crystal	system	functional	remark	In 1s XPS binding energy shift (initial-state approximation) referenced to the mean of all In sites in the defect-free film [eV]	defect-induced initial-state shift in the In 1s binding energy of the same atom [eV]
amorphous In-Zn oxide (In:Zn = 5:1)	In atom (neighbours O at 2.05, 2.06, 2.15, 2.15 and 2.24 Å; nearest metal In at 3.20 Å; 2.44 Å from the defect) at an O vacancy (charge +2; the missing O was bonded to 2 In and 2 Zn; nearest metals Zn at 2.3 Å, In at 2.4 Å, In at 2.4 Å, Zn at 2.7 Å and In at 3.8 Å)	r²SCAN	not checked against measurements; a learned potential made the glass; without the cell's charged background, about 0.2 eV higher per unit of positive charge; with the core hole its sign may differ	0.44	0.72
a-InGaO (In:Ga = 1:1)	In atom (bonded to 6 O; to 5 O without the defect; 2.64 Å from the defect) at interstitial H (charge -1; as a hydroxyl; nearest metals Ga at 2.6 Å, In at 2.6 Å, In at 2.6 Å, Ga at 3.1 Å and In at 3.2 Å)	r²SCAN	not checked against measurements; a learned potential made the glass; it may ionize in a larger cell; metals trap two of the electrons, and in HSE06 such forms are almost never as stable as charge +1; includes a lasting rearrangement of the glass; without the cell's charged background, about 0.2 eV higher per unit of positive charge; with the core hole its sign may differ	-0.38	-0.37